{"formula": "TiHf2Ba3O9", "sg": "P-3m1", "xc": "HSE", "crystallographic density Dx [g cm⁻³]": 7.681, "mean nearest-neighbour distance [Å]": 2.195, "a [Å]": 5.806, "c lattice constant [Å]": 7.116, "avg. NN distance at the Ti site (6 neighbors) [Å]": 1.985}
{"formula": "AgCoMg2", "sg": "P4/mmm", "xc": "r²SCAN", "remark": "doubtful: a missing or small moment may come from starting with too little spin, or none", "crystallographic density Dx [g cm⁻³]": 5.761, "mean nearest-neighbour distance [Å]": 2.672, "a [Å]": 3.125, "c lattice constant [Å]": 6.358, "avg. NN distance at the Co site (12 neighbors) [Å]": 2.786}
{"formula": "GaB4N3P2", "sg": "Cm", "xc": "GGA-PBEsol", "crystallographic density Dx [g cm⁻³]": 3.897, "mean nearest-neighbour distance [Å]": 1.700, "a [Å]": 10.54, "unit-cell parameter b [Å]": 2.654, "c lattice constant [Å]": 7.787, "conventional-cell β [deg]": 121.9}
{"formula": "NiPdSr", "sg": "Imma", "xc": "r²SCAN", "crystallographic density Dx [g cm⁻³]": 7.591, "mean nearest-neighbour distance [Å]": 2.799, "a [Å]": 5.230, "unit-cell parameter b [Å]": 5.592, "c lattice constant [Å]": 7.562, "avg. NN distance at the Pd site (6 neighbors) [Å]": 2.725}
{"formula": "Hg4Zn4Se7S", "sg": "P1", "xc": "r²SCAN", "crystallographic density Dx [g cm⁻³]": 6.728, "mean nearest-neighbour distance [Å]": 2.473, "a [Å]": 6.814, "unit-cell parameter b [Å]": 7.176, "c lattice constant [Å]": 8.322, "average distance d_avg from S to the 4 nearest atoms [Å]": 2.466}
{"formula": "CSi5", "sg": "C2/m", "xc": "r²SCAN", "crystallographic density Dx [g cm⁻³]": 2.551, "mean nearest-neighbour distance [Å]": 2.071, "a [Å]": 15.75, "unit-cell parameter b [Å]": 3.572, "c lattice constant [Å]": 7.245, "conventional-cell β [deg]": 103.1}
{"formula": "La3AlC", "sg": "Pm-3m", "xc": "GGA-PBEsol", "crystallographic density Dx [g cm⁻³]": 5.598, "mean nearest-neighbour distance [Å]": 2.779, "a [Å]": 5.132, "avg. NN distance at the La site (2 neighbors) [Å]": 2.566}
{"formula": "Sr2C3", "sg": "Pnnm", "xc": "r²SCAN", "crystallographic density Dx [g cm⁻³]": 3.484, "mean nearest-neighbour distance [Å]": 1.861, "a [Å]": 5.859, "unit-cell parameter b [Å]": 7.225, "c lattice constant [Å]": 4.758, "avg. NN distance at the Sr site (5 neighbors) [Å]": 2.718}
{"formula": "Ag2CuAl6", "sg": "P-3m1", "xc": "r²SCAN", "crystallographic density Dx [g cm⁻³]": 4.651, "mean nearest-neighbour distance [Å]": 2.531, "a [Å]": 4.201, "c lattice constant [Å]": 10.31, "avg. NN distance at the Ag site (8 neighbors) [Å]": 2.606}
{"formula": "NaCN", "sg": "Cc", "xc": "GGA-PBEsol", "crystallographic density Dx [g cm⁻³]": 1.678, "mean nearest-neighbour distance [Å]": 1.606, "unit-cell parameter b [Å]": 3.797, "avg. NN distance at the Na site (6 neighbors) [Å]": 2.602, "experiment": "NaCN (Fm-3m): density 1.546 g/cm³"}
{"formula": "HgBr2", "sg": "P3m1", "xc": "r2SCAN+rVV10", "crystallographic density Dx [g cm⁻³]": 6.798, "mean nearest-neighbour distance [Å]": 2.822, "a [Å]": 4.036, "c lattice constant [Å]": 18.73, "avg. NN distance at the Hg site (6 neighbors) [Å]": 2.822, "experiment": "HgBr2 (rhombic, Cmc21): density 6.05 g/cm³"}
{"formula": "InSrF6", "sg": "Fm-3m", "xc": "r²SCAN", "crystallographic density Dx [g cm⁻³]": 2.930, "mean nearest-neighbour distance [Å]": 2.111, "a [Å]": 8.952, "avg. NN distance at the Sr site (6 neighbors) [Å]": 2.407}
{"formula": "Al4N3P", "sg": "P3m1", "xc": "r²SCAN", "crystallographic density Dx [g cm⁻³]": 3.011, "mean nearest-neighbour distance [Å]": 1.943, "a [Å]": 3.272, "c lattice constant [Å]": 10.77, "average distance from the Al site to its first coordination shell [Å]": 1.945}
{"formula": "Zn2Mg2S2SeTe", "sg": "Pm", "xc": "r²SCAN", "crystallographic density Dx [g cm⁻³]": 3.854, "mean nearest-neighbour distance [Å]": 2.424, "a [Å]": 6.603, "unit-cell parameter b [Å]": 4.126, "c lattice constant [Å]": 7.117, "conventional-cell β [deg]": 90.28}
{"formula": "Ga5Ni2La", "sg": "Immm", "xc": "r²SCAN", "crystallographic density Dx [g cm⁻³]": 7.469, "mean nearest-neighbour distance [Å]": 2.446, "a [Å]": 4.022, "unit-cell parameter b [Å]": 6.895, "c lattice constant [Å]": 9.698, "average distance d_avg from Ni to the 7 nearest atoms [Å]": 2.440}
{"formula": "SrPdP", "sg": "P-6m2", "xc": "r²SCAN", "crystallographic density Dx [g cm⁻³]": 5.644, "mean nearest-neighbour distance [Å]": 2.681, "a [Å]": 4.131, "c lattice constant [Å]": 4.479, "avg. NN distance at the Pd site (3 neighbors) [Å]": 2.385}